crystal & symmetry & system & functional & ΔE$_f$ [eV] \\
\hline
W3Ge & Pm-3n & neutral Ge-on-W antisite, 32-atom cell, W-rich & PET-OMat-S (machine-learned potential) & 0.74 \\